Calculated properties

gaseous RhCl3, name: rhodium trichloride
functional: ωB97M-V without VV10//ωB97X-D3(BJ)
remark: not checked against measurements; a ground state's spin is unsure
mean electronic polarisability at zero frequency: 12.4 Å3